First-principles data

Q: What does rev-vdW-DF2 give for Si/Ti-terminated Ti₅Si₃(0001) with one Ti atom 1.1 Å below the surface replaced by Pt?
A: The height of Pt relative to the top atomic plane of the clean surface is -1.19 angstrom, the Pt off-centering distance is 0.06 angstrom, the r(Pt–nearest Si) is 2.48 angstrom, the r(Pt–nearest Ti) is 2.64 angstrom, the partial charge on Pt from Bader analysis is -1.41 e and the maximum displacement of the host atoms is 0.21 angstrom.